Calculated properties

compound  theory  remark  shortest distance to an Ti atom at the most stable adsorption site [Å]  z_ad − z_top(clean) at the lowest-energy site [Å]  adatom local spin magnetic moment, magnitude, by Hirshfeld analysis at the energetically most favourable site [Bohr magnetons]
isolated Ta adatom on Ti(0001) under 1.5% biaxial compressive strain  GGA-PBEsol  the program warned about an electronic state; functionals disagree on its spin  2.37  1.74  0.38